- a-InGaZnO4 at a low density of 5.53 g/cm³, O atom (bonded to 1 In, 1 Ga and 1 Zn; 2.95 Å from the defect) at interstitial H (charge -1; as H on metal; nearest metals Ga at 1.6 Å, In at 2.5 Å, In at 2.5 Å, Zn at 2.6 Å and Ga at 2.6 Å): LAK on r²SCAN geometries (remark: such values missed their lab check; a learned potential made the glass; usually not the lowest form at this charge) ¹⁷O quadrupolar coupling constant C_Q 5.55 MHz